{"formula": "MgZn3O4", "sg": "P3m1", "case": "+0.75% uniaxial strain along [0001]", "xc": "r2SCAN", "mean transverse strain [%]": -0.286}
{"formula": "rutile germanium dioxide", "case": "uniaxial strain ε = +1.6% along [110]", "xc": "r2SCAN", "mean transverse strain [%]": -0.168}
{"formula": "magnesium cyanamide", "sg": "R-3m, #166", "case": "uniaxial strain ε = +1% along [0001]", "xc": "HSE06", "mean transverse strain [%]": -0.283}
{"formula": "Pb5S2Se2Te", "sg": "R3m, #160", "case": "uniaxial strain ε = -2% along [0001]", "xc": "HSE06", "mean transverse strain [%]": 0.676}
{"formula": "ZnZrF6", "sg": "R-3", "case": "+1.6% uniaxial strain along [0001]", "xc": "PBEsol", "mean transverse strain [%]": -0.629}
{"formula": "PdBaO3", "sg": "P63mc, #186", "case": "uniaxial strain ε = +1.2% along [11-20]", "xc": "r2SCAN", "mean transverse strain [%]": -0.250}
{"formula": "omega-niobium", "sg": "P6/mmm, #191", "case": "uniaxial strain ε = +3% along [1-100]", "xc": "r2SCAN", "mean transverse strain [%]": -0.908}
{"formula": "AgBaP", "sg": "P-6m2, #187", "case": "uniaxial strain ε = -4.5% along [0001]", "xc": "HSE06", "mean transverse strain [%]": 0.679}
{"formula": "In3Ni2", "sg": "P-3m1, #164", "case": "uniaxial strain ε = -0.8% along [11-20]", "xc": "r2SCAN", "mean transverse strain [%]": 0.240}
{"formula": "CdInAsS", "sg": "R3m", "case": "+1.5% uniaxial strain along [0001]", "xc": "HSE06", "mean transverse strain [%]": -0.372}
{"formula": "8H-silicon carbide", "sg": "P63mc, #186", "case": "uniaxial strain ε = +1.5% along [0001]", "xc": "r2SCAN", "mean transverse strain [%]": -0.110}
{"formula": "Al3GaN4", "sg": "P3m1, #156", "case": "uniaxial strain ε = -1.2% along [0001]", "xc": "r2SCAN", "mean transverse strain [%]": 0.239}
{"formula": "Ga2SiTe", "sg": "I-42d, #122", "case": "uniaxial strain ε = +1% along [001]", "xc": "r2SCAN", "mean transverse strain [%]": -0.298}
{"formula": "Ga2In2As3Sb", "sg": "P3m1, #156", "case": "uniaxial strain ε = +0.8% along [1-100]", "xc": "r2SCAN", "mean transverse strain [%]": -0.213}
{"formula": "Ni2PdPtSi2", "sg": "P4mm, #99", "case": "uniaxial strain ε = +1.6% along [001]", "xc": "r2SCAN", "mean transverse strain [%]": -0.552}
{"formula": "Al2GaP2As", "sg": "P3m1, #156", "case": "uniaxial strain ε = +1% along [11-20]", "xc": "r2SCAN", "mean transverse strain [%]": -0.242}
{"formula": "Ga2MgGeN4", "sg": "I-42m, #121", "case": "uniaxial strain ε = -1% along [001]", "xc": "HSE06", "mean transverse strain [%]": 0.374}
{"formula": "Rh3RuMo2Si2", "sg": "I4mm, #107", "case": "uniaxial strain ε = -0.8% along [110]", "xc": "r2SCAN", "mean transverse strain [%]": 0.187}
{"formula": "2H-niobium disulfide", "sg": "P63/mmc, #194", "case": "uniaxial strain ε = +2% along [11-20]", "xc": "r²SCAN+D3(BJ)", "mean transverse strain [%]": -0.491}
{"formula": "CdPbNa2Cl6", "sg": "R3, #146", "case": "uniaxial strain ε = +1% along [1-100]", "xc": "r2SCAN", "mean transverse strain [%]": -0.359}
{"formula": "Ca2MgF6", "sg": "P-31m, #162", "case": "uniaxial strain ε = -3% along [0001]", "xc": "r2SCAN", "mean transverse strain [%]": 0.883}
{"formula": "Cd4MgTe5", "sg": "R3m, #160", "case": "uniaxial strain ε = +2.25% along [1-100]", "xc": "HSE06", "mean transverse strain [%]": -0.724}
{"formula": "RhPdZnAl", "sg": "P4mm", "case": "+3% uniaxial strain along [110]", "xc": "r2SCAN", "mean transverse strain [%]": -0.801}
{"formula": "KHBr2", "sg": "R-3m", "case": "-1.2% uniaxial strain along [1-100]", "xc": "HSE06", "mean transverse strain [%]": 0.425}